{"formula": "KLi2F3", "sg": "Immm, #71", "case": "-0.8% equibiaxial strain in (010)", "xc": "DFT-PBEsol", "lowest zone-center optical phonon frequency (negative if imaginary) [1/cm]": 130.4}
{"formula": "CdHgSe2", "sg": "R3m, #160", "xc": "B1WC", "calculated smallest valence-to-conduction band gap at the same k-point [eV]": 0.333}
{"formula": "Rb2SeI4", "sg": "I4/mmm", "xc": "DSH", "calculated VBM–CBM gap [eV]": 3.5}
{"formula": "PtAl6Ge2", "sg": "P-62m", "xc": "DFT-PBEsol", "lowest zone-center optical phonon frequency (negative if imaginary) [1/cm]": 38.42, "phonon contribution to the basal-plane electrical resistivity at 300 K [μΩ-cm]": 35.05, "ρph(300 K) along c [μΩ-cm]": 14.80, "λe-ph": 0.596, "average distance an electron travels between collisions at 300 K [nm]": 7.064}
{"formula": "Mo3RhAl4", "sg": "Cmmm", "xc": "PET-OMat-S (machine-learned potential)", "Voigt–Reuss–Hill shear modulus [GPa]": 63.34, "isotropic Young's modulus in the Voigt–Reuss–Hill (VRH) scheme [GPa]": 169.2, "VRH Poisson's ratio": 0.335, "longitudinal wave velocity of the polycrystalline aggregate [km/s]": 6.077, "transverse elastic wave velocity in the polycrystal [km/s]": 3.026, "Debye temperature from elastic wave velocities [K]": 410.2}
{"formula": "GaAl6Sb7", "sg": "R3m", "xc": "DFT (LDA)", "formation enthalpy [eV/atom]": -0.2}
{"formula": "HfW4VN6", "sg": "P3m1, #156", "xc": "TPSS", "remark": "not the ground state; doubtful", "calculated VBM–CBM gap [eV]": 0.0}
{"formula": "MgCd4Se2Te3", "sg": "I-4m2, #119", "xc": "DFT-r2SCAN", "orientationally averaged effective hole mass (harmonic average) [m_e]": 0.289}
{"formula": "YPt4Ag", "sg": "F-43m, #216", "xc": "DFT-PBEsol", "bulk elastic modulus [GPa]": 193}
{"formula": "In5GaAs2Sb4", "sg": "P3m1", "xc": "PET-OMat-S (machine-learned potential)", "Voigt–Reuss–Hill shear modulus [GPa]": 19.08, "isotropic Young's modulus in the Voigt–Reuss–Hill (VRH) scheme [GPa]": 49.35, "elastic constant C11 [GPa]": 67.68, "elastic constant C12 [GPa]": 29.05, "elastic constant C13 [GPa]": 20.83, "elastic constant C33 [GPa]": 81.01}
{"formula": "W6IrAl", "sg": "Pm-3, #200", "xc": "DFT-HSE06", "atomic volume [Å³ per atom]": 15}
{"formula": "Cu4TiTe4", "sg": "I-42m, #121", "xc": "HISS", "atomic volume [Å³ per atom]": 24}
{"formula": "Mo6AlGe", "sg": "Pm-3", "xc": "MACE-MPA-0 (machine-learned potential)", "formation enthalpy [eV/atom]": -0.2}
{"formula": "SrRhSi6", "sg": "P4/mmm, #123", "case": "keeping the SrRhAl6 lattice", "xc": "HSE12s", "remark": "doubtful: a control may not isolate what it is meant to, or may not be quite as described", "electronic DOS in a window of about ±0.2 eV centered on the Fermi energy [states/eV per atom]": 0.201}
{"formula": "InSb-I", "case": "[110] axis strained uniaxially by +1.2%", "xc": "GAM", "lowest zone-center optical phonon frequency (negative if imaginary) [1/cm]": 151.8}
{"formula": "NbMo2C2N", "sg": "Amm2", "xc": "PET-OMat-S (machine-learned potential)", "Voigt–Reuss–Hill shear modulus [GPa]": 212.0, "isotropic Young's modulus in the Voigt–Reuss–Hill (VRH) scheme [GPa]": 524.5, "VRH Poisson's ratio": 0.237, "longitudinal wave velocity of the polycrystalline aggregate [km/s]": 8.580, "transverse elastic wave velocity in the polycrystal [km/s]": 5.036, "Debye temperature from elastic wave velocities [K]": 754.5}